B1 TaC (-0.75% uniaxial deformation along [111]) was studied in DFT (PBE), where its density of states at the Fermi level equals 0.320 states/eV per atom, its average Fermi velocity equals 9.625 10⁵ m/s and its longitudinal stress in uniaxial tension (+) or compression (−) equals -3.230 GPa.

HfTaNi₂ (space group P4/mmm, tetragonal) was studied in PBEsol+SOC, where its density of states at the Fermi level equals 0.962 states/eV per atom and its average Fermi velocity equals 3.422 10⁵ m/s.

Within DFT (PBE), BaGe (space group Cmcm) (+2% uniaxial strain along [001], other dimensions held) is found to have a density of states at the Fermi level of 0.313 states/eV per atom and a longitudinal stress in uniaxial tension (+) or compression (−) of 1.156 GPa.

ordered FeSe₀.₇₅Te₀.₂₅ (space group Pmm2, orthorhombic) was studied in AM05, where its density of states at the Fermi level equals 1.031 states/eV per atom, its degree of spin polarisation around EF equals -42.34 % and its largest local spin magnetic moment μ_spin equals 1.963 Bohr magnetons.

Within revPBE, MnSe (space group P6₃/mmc, hexagonal) (remark: not the ground state) is found to have a density of states at the Fermi level of 0.674 states/eV per atom, an average Fermi velocity of 3.261 10⁵ m/s, a degree of spin polarisation around EF of 22.72 % and a largest local spin magnetic moment μ_spin of 4.233 Bohr magnetons.

TiMoSe₄ (space group P2/m, monoclinic) was studied in DFT (PBE) (remark: doubtful), where its density of states at the Fermi level equals 0.593 states/eV per atom.

Mo3S4Se2 (space group P-3m1) was studied in DFT (PBEsol), where its density of states at the Fermi level equals 0.444 states/eV per atom.

Within PBE+D3(BJ), ReWS2Se2 (space group P-6m2) (-2% uniaxial strain along [1-100]) is found to have a density of states at the Fermi level of 0.310 states/eV per atom, a strain energy Es of 4.404 meV/atom and a longitudinal stress in uniaxial tension (+) or compression (−) of -4.028 GPa.

Within WC, body-centered cubic Mo is found to have a density of states at the Fermi level of 0.604 states/eV per atom and an average Fermi velocity of 7.977 10⁵ m/s.

CoPt₂Si₆ (space group Immm, orthorhombic) was studied in DFT (LDA), where its density of states at the Fermi level equals 0.155 states/eV per atom.

FeIr₃Sn₄ (space group R3, rhombohedral) (+1.6% (0001) biaxial strain) was studied in RPBE (remark: not the ground state), where its density of states at the Fermi level equals 0.607 states/eV per atom, its degree of spin polarisation around EF equals -55.44 % and its largest local spin magnetic moment μ_spin equals 1.930 Bohr magnetons.

Within DFT (PBE), TaZn₂ (space group Fd3̄m, cubic) (+0.5% uniaxial deformation along [111]) is found to have a density of states at the Fermi level of 0.391 states/eV per atom, a strain energy Es of 0.204 meV/atom and a longitudinal stress in uniaxial tension (+) or compression (−) of 1.153 GPa.